Simulation summary

Task: estimate the r2SCAN+D3(BJ)-ATM result for a Sn-for-Sb substitution (site 3 of 6) in trigonal InGa2Sb3 in No. 156 (site fraction 1/18).
Answer: ΔE_sub 0.66 eV